Calculated properties

* Y2Pt2Sn(100) slab (space group P4/mbm, no. 127), film 3.8 angstroms in thickness: HSE06 (remark: doubtful: it includes the strain energy of another functional's geometry) specific surface energy 1.41 J m-2
* InAl2Sb3 (space group C2), (100) surface, 13.3 Å film: MS-PBEl (remark: doubtful: it includes the strain energy of another functional's geometry) specific surface energy 0.48 J m-2
* CaV3O8(110) slab (space group C2/m, no. 12), film 4.7 angstroms in thickness: HSE06 (remark: doubtful: it includes the strain energy of another functional's geometry) specific surface energy 0.39 J m-2
* YAsO(100) slab (space group Imm2, no. 44), film 9.8 angstroms in thickness: PBEsol (remark: doubtful: the cell's symmetry or starting geometry may have kept it from a lower structure) specific surface energy 1.01 J m-2
* BaIr(11-20) slab (space group P6_3/mmc, no. 194), film 10.5 angstroms in thickness: WC (remark: doubtful: it includes the strain energy of another functional's geometry) specific surface energy 0.89 J m-2
* Hf2TlC (space group P63/mmc), (10-10) surface, 14.3 Å film: r2SCAN+SOC (remark: doubtful: it includes the strain energy of another functional's geometry) specific surface energy 2.44 J m-2
* Sc2Ag2Al (space group Cmmm), (110) surface, 4.2 Å film: PBEsol specific surface energy 1.40 J m-2
* Mo2GaC(11-20) slab (space group R3m, no. 160), film 9.0 angstroms in thickness: r²SCAN specific surface energy 2.35 J m-2
* ScPd4Au(100) slab (space group Cmmm, no. 65), film 6.0 angstroms in thickness: PET-OMAD-S (machine-learned potential) specific surface energy 1.70 J m-2
* KAg2VO4 (space group I-42m), (100) surface, 8.7 Å film: PET-MAD-S 1.6+D3(BJ) (machine-learned potential) specific surface energy 0.54 J m-2
* NiCu3(110) slab (space group P4/mmm, no. 123), film 5.3 angstroms in thickness: r²SCAN specific surface energy 2.01 J m-2
* Zr6NbRh5(001) slab (space group Immm, no. 71), film 20.6 angstroms in thickness: HISS (remark: doubtful: it includes the strain energy of another functional's geometry) specific surface energy 1.64 J m-2
* Mg4PdBi (space group C2/c), (001) surface, 5.3 Å film: r2SCAN+SOC (remark: doubtful: it includes the strain energy of another functional's geometry) specific surface energy 0.74 J m-2
* PbSnSe2(11-20) slab (space group R-3m, no. 166), film 10.6 angstroms in thickness: LDA (remark: doubtful: it includes the strain energy of another functional's geometry) specific surface energy 0.56 J m-2
* Pb2SSe(110) slab (space group I4_1/amd, no. 141), film 10.6 angstroms in thickness: PBEsol specific surface energy 0.51 J m-2
* magnesium sesquicarbide (Mg2C3) (space group C2/m, no. 12), (010) surface, film 9.3 angstroms in thickness: r2SCAN+rVV10 (remark: doubtful: it includes the strain energy of another functional's geometry) specific surface energy 0.95 J m-2
* V (space group Im-3m), (0001) surface, 10.6 Å film: PBEsol specific surface energy 2.99 J m-2 [measured: V (bcc, Im-3m): mean surface energy 2.5 J/m²]
* Sc2CrC2(001) slab (space group C2/m, no. 12), film 11.0 angstroms in thickness: r²SCAN specific surface energy 2.14 J m-2
* Pd5Ag2(001) slab (space group C2/c, no. 15), film 10.7 angstroms in thickness: r2SCAN+SOC (remark: doubtful: it includes the strain energy of another functional's geometry) specific surface energy 1.64 J m-2
* MgPb4S2Se3(11-20) slab (space group R3m, no. 160), film 6.2 angstroms in thickness: r2SCAN+rVV10 (remark: doubtful: the cells may differ in a second way, such as a distortion that only some of them made, so their differences needn't come from the stated change) specific surface energy 0.65 J m-2
* Ti5In4Ga(110) slab (space group P4/mmm, no. 123), film 8.3 angstroms in thickness: PBEsol specific surface energy 1.46 J m-2
* LaCu2F6(010) slab (space group C2/m, no. 12), film 6.1 angstroms in thickness: SevenNet-l3i5 (machine-learned potential) specific surface energy 0.33 J m-2
* Sr2PtNiO6 (space group R-3), (11-20) surface, 8.3 Å film: HSEsol (remark: doubtful: it includes the strain energy of another functional's geometry) specific surface energy 1.30 J m-2
* TiNb2Mo(110) slab (space group Fm-3m, no. 225), film 6.8 angstroms in thickness: HISS (remark: doubtful: it includes the strain energy of another functional's geometry) specific surface energy 2.47 J m-2